Calculated properties

| crystal | space group | system | method | result |
|---|---|---|---|---|
| Zr-Rh-Au-Al compound Zr₃Rh₂AuAl₃ | P6̄2m, hexagonal | (101̄0) face, 6.3 Å film | PBEsol+DMFT | largest lasting moment of a d shell in the paramagnet 0.052 μB; largest instantaneous moment of a d shell 1.212 μB; mass enhancement of the quasiparticles 1.017 |
| chromium gallium selenide CrGaSe₃ | P2₁/m, monoclinic | isolated sheet, 1 layer | PBEsol+DMFT | largest lasting moment of a d shell in the paramagnet 3.239 μB; largest instantaneous moment of a d shell 3.438 μB |
| MnCo3Al2 | P4/mmm | Ge substituting for Al, 1 in 8 | PBEsol+DMFT | largest lasting moment of a d shell in the paramagnet 3.439 μB; largest instantaneous moment of a d shell 3.622 μB |
| D022 vanadium trialuminide | I4/mmm, tetragonal | - | PBEsol+DMFT | largest lasting moment of a d shell in the paramagnet 0.153 μB; largest instantaneous moment of a d shell 1.845 μB |